At the PBEsol level, wurtzite ZnO:Ce with 2.08% cation-site substitution and 2.08% of cation sites vacant for charge compensation (relaxed lattice parameters and positions (zero stress), one Zn46CeO48 SQS, no configurational averaging) (remark: not checked against measurements) shows a piezoelectric coupling coefficient kt^2 of 7.3 %.
At the LDA level, wurtzite GaN with Be on 12.5% of the cation sites and Ge on 12.5% of the cation sites (stress-free, one quasi-random Ga36Be6Ge6N48 cell) (remark: not checked against measurements) shows a piezoelectric coupling coefficient kt^2 of 1.2 %.
According to HSE06, wurtzite ZnO co-doped with Na (8.33% of cation sites) and Sc (8.33% of cation sites) (relaxed lattice parameters and positions (zero stress), one Zn40Na4Sc4O48 SQS, no configurational averaging) (remark: not checked against measurements) has a piezoelectric coupling coefficient kt^2 of 9.7 %.
At the LDA level, wurtzite AlN containing 8.33 at.% iron relative to total cations (relaxed lattice parameters and positions (zero stress), one Al44Fe4N48 SQS, no configurational averaging) (remark: the same calculation in r2SCAN+rVV10 missed its lab check; the gap is narrow, which makes responses unsure) shows a piezoelectric coupling coefficient kt^2 of 7.0 %.
According to PBEsol, wurtzite GaN with Zn on 8.33% of the cation sites and Hf on 8.33% of the cation sites ((0001) film at +2% biaxial strain, one quasi-random Ga40Zn4Hf4N48 cell) (remark: not checked against measurements) has a piezoelectric coupling coefficient kt^2 of 6.0 %.
According to r²SCAN+rVV10, wurtzite ZnS with Cd on 4.17% of the cation sites (stress-free, one quasi-random Zn46Cd2S48 cell) (remark: not checked against measurements) has a piezoelectric coupling coefficient kt^2 of 0.4 %.
At the PBEsol level, wurtzite GaN co-doped with Zn (12.5% of cation sites) and Ge (12.5% of cation sites) (relaxed lattice parameters and positions (zero stress), one Ga36Zn6Ge6N48 SQS, no configurational averaging) (remark: not checked against measurements) shows a piezoelectric coupling coefficient kt^2 of 1.2 %.